First-principles data

We ran rev-vdW-DF2 on r²SCAN+rVV10 geometries on one CH4 molecule in vitreous GeS2 (at one cell's lowest site, centred 3.77 Å from the nearest atom of the undisturbed glass, closest contact H to S 3.24 Å) (remark: not checked against measurements; a learned potential made the glass) and found that its solution energy E_sol (gas-phase reference, negative = bound) is -0.35 eV.

We ran r2SCAN on Ga_Ni in trigonal Ni2Al3 (space group P-3m1, No. 164) (remark: not checked against measurements) and found that its solution energy of Ga relative to bulk Ga and bulk Ni is 1.52 eV.

When Rh_Si in orthorhombic TiSi2 (space group Cmcm, No. 63) (the lowest of the inequivalent sites, rich limits set by the pure elements or spontaneous vacancies, ignoring other compounds) is calculated with optB86b-vdW on r²SCAN geometries (remark: not checked against measurements), the heat of solution of bulk rhodium at the Ti-rich limit is -1.54 eV and the heat of solution of bulk rhodium at the Si-rich limit is -0.69 eV.

When Cr dissolved interstitially in amorphous silicon nitride SiN:H with 20% H (charge +2, Fermi level at mid-gap, mean over cells' lowest sites) is calculated with r2SCAN (remark: not checked against measurements; the glass is a bond-switching model; the guest binds to a flaw of the glass in some cells), the solution energy relative to bulk Cr is 2.04 eV and the solution energy relative to a free chromium atom is -1.45 eV.

When Zr_W in hexagonal WC (space group P-6m2, No. 187) is calculated with PBEsol on r²SCAN geometries (remark: not checked against measurements; may not be converged with the cell's size), the solution energy of Zr relative to bulk Zr and bulk W is 1.08 eV.

When Au on Al's site in ScAl (space group Pm-3m) (rich limits set by the pure elements or spontaneous vacancies, ignoring other compounds) is calculated with PBEsol on r²SCAN geometries (remark: not checked against measurements), the heat of solution of bulk gold at the Sc-rich limit is -1.35 eV and the heat of solution of bulk gold at the Al-rich limit is -0.42 eV.

When argon trapped by the silicon vacancy in cubic RuSi (space group Pm-3m, No. 221) (Ar next to 8 Ru and 6 Si, including the vacancy's formation, Ar taken from Ar gas, removed Si referred to the pure element) is calculated with PBEsol on rescaled r²SCAN geometries (remark: not checked against measurements), the dissolution energy neglecting zero-point vibrations is 7.31 eV and the energy of solution corrected for zero-point vibrations using r2SCAN frequencies is 7.36 eV.

We ran optB86b-vdW on r²SCAN geometries on Ir_Hf in hexagonal Hf (space group P6_3/mmc, No. 194) (remark: not checked against measurements) and found that its solution energy of Ir relative to bulk Ir is -0.72 eV.

We ran HSE06 on r²SCAN geometries on one additional Mo atom in a densified amorphous SiO2 network (charge +1, Fermi level at mid-gap, mean over cells' lowest sites) (remark: not checked against measurements; the glass is a bond-switching model) and found that its solution energy relative to a free molybdenum atom is -1.44 eV.

We ran RPBE on r²SCAN geometries on Ca on Al's site in Ti2AlN (space group P63/mmc) (remark: not checked against measurements) and found that its solution energy of Ca relative to bulk Ca and bulk Al is 2.88 eV.

We ran PBEsol on r²SCAN geometries on Re_i in hexagonal ZrB2 (space group P6/mmm, No. 191) (remark: not checked against measurements; may not be converged with the cell's size; it pushes an atom of B off its site) and found that its solution energy of Re relative to bulk Re is 11.17 eV.

When Rh_Ti in tetragonal Ti2N (space group P4_2/mnm, No. 136) (rich limits set by the pure elements or spontaneous vacancies, ignoring other compounds) is calculated with PBEsol on r²SCAN geometries (remark: not checked against measurements), the heat of solution of bulk rhodium at the Ti-rich limit is 2.08 eV and the heat of solution of bulk rhodium at the N-rich limit is -0.13 eV.

We ran r2SCAN on Cd_Cu in cubic Cu (space group Fm-3m, No. 225) (remark: not checked against measurements) and found that its solution energy of Cd relative to bulk Cd is 0.56 eV.

When Br_i in cubic W (space group Pm-3n, No. 223) (most stable site, Br next to 5 W, Br taken from Br2 gas) is calculated with RPBE on rescaled r²SCAN geometries (remark: not checked against measurements), the dissolution energy neglecting zero-point vibrations is 9.07 eV and the energy of solution corrected for zero-point vibrations using r2SCAN frequencies is 9.12 eV.

When Fe_i in tetragonal WSi2 (space group I4/mmm, No. 139) is calculated with r2SCAN (remark: not checked against measurements; may not be converged with the cell's size), the solution energy of Fe relative to bulk Fe is 3.74 eV.

We ran HSE06 on r²SCAN geometries on an extra Co atom in amorphous Ga2O3 (charge +2, Fermi level at mid-gap, mean over cells' lowest sites) (remark: not checked against measurements; a learned potential made the glass; this method may prefer other sites) and found that its solution energy relative to a free cobalt atom is -5.89 eV.

When Re_Si in orthorhombic Ni2Si (space group Pnma, No. 62) is calculated with optB86b-vdW on r²SCAN geometries (remark: not checked against measurements), the solution energy of Re relative to bulk Re and bulk Si is 3.24 eV.

When carbon trapped by the silicon vacancy in hexagonal TaSi2 (space group P6_222, No. 180) (C next to 5 Si and 5 Ta, including the vacancy's formation, C taken from CH4 with release of H2, removed Si referred to the pure element) is calculated with RPBE on rescaled r²SCAN geometries (remark: not checked against measurements), the dissolution energy neglecting zero-point vibrations is 4.71 eV and the energy of solution corrected for zero-point vibrations using r2SCAN frequencies is 4.11 eV.

We ran RPBE on rescaled r²SCAN geometries on iodine trapped by the aluminum vacancy in cubic NiAl (space group Pm-3m, No. 221) (I next to 8 Ni and 6 Al, including the vacancy's formation, I taken from HI with release of H2, removed Al referred to the pure element) (remark: not checked against measurements) and found that its dissolution energy neglecting zero-point vibrations is 4.96 eV and its energy of solution corrected for zero-point vibrations using r2SCAN frequencies is 4.98 eV.

We ran RPBE on rescaled r²SCAN geometries on Cl_i in hexagonal Ti5Si3 (space group P6_3/mcm, No. 193) (most stable site, Cl next to 6 Ti, Cl taken from Cl2 gas) (remark: not checked against measurements) and found that its dissolution energy neglecting zero-point vibrations is -1.04 eV and its energy of solution corrected for zero-point vibrations using r2SCAN frequencies is -1.00 eV.

When Cd_C in trigonal Ta2C (space group P-3m1, No. 164) (rich limits set by the pure elements or spontaneous vacancies, ignoring other compounds) is calculated with optB86b-vdW on r²SCAN geometries (remark: not checked against measurements), the heat of solution of bulk cadmium at the Ta-rich limit is 7.27 eV and the heat of solution of bulk cadmium at the C-rich limit is 9.26 eV.

When Sc_i in hexagonal Ta5N6 (space group P6_3/mcm, No. 193) is calculated with optB86b-vdW on r²SCAN geometries (remark: not checked against measurements), the solution energy of Sc relative to bulk Sc is -1.64 eV.

We ran RPBE on r²SCAN geometries on Mg_Al in hexagonal Ta2AlC (space group P6_3/mmc, No. 194) (remark: not checked against measurements) and found that its solution energy of Mg relative to bulk Mg and bulk Al is 0.88 eV.

When an added Li atom in a-Ti47N33O20 (relaxed from the largest voids, mean over sites) is calculated with PBEsol on r²SCAN geometries (remark: not checked against measurements; a learned potential made the glass), the solution energy relative to bulk Li is -0.81 eV.